DFT results

According to hybrid DFT (HSE06), the francium zirconium iodide Fr2ZrI6 in No. 225 has a calculated band gap of 2.64 eV.

According to r2SCAN shifted to the HSE06 gap, La2UN4 in Pbam has an index of refraction along a at a wavelength of 589 nm of 2.98, an index of refraction for b-polarized light (589 nm) of 3.02 and a n_c(589 nm) of 3.04.

At the r2SCAN+rVV10 level, the barium zirconium telluride BaZr4Te8 in No. 166 shows a Ba 5d contribution to N(E_F) in states per eV per Ba atom of 0.13, a Zr 4d contribution to N(E_F) in states per eV per Zr atom of 0.93, a Te 5s contribution to N(E_F) in states per eV per Te atom of 0.004 and a Te 5p contribution to N(E_F) in states per eV per Te atom of 0.099.

According to DFT (r2SCAN), the Sc-Ni-Cu compound Sc3Ni7Cu2 in No. 166 has a g(E_F) of 0.70 per eV per atom.